Calculated properties

orthorhombic BaLaSbO5 (P2_12_12_1) by DFT-r2SCAN => crystal density 6.55 g/cm³, formation energy ΔE_cp relative to the most competing phases 52 meV per atom, E_coh per atom 5.55 eV/atom
cubic trisodium niobate (Na3NbO4) (I-43m) by DFT-r2SCAN => total magnetic moment per atom 0.00 Bohr magnetons per atom
rhombohedral Zn3SnSe5 (R3m) by r2SCAN+rVV10 => volume 24.1 A^3/atom
triclinic Co3NiAlSi3 (P1), (110) slab, spin-unpolarized by DFT-r2SCAN => surface energy 2.22 J m-2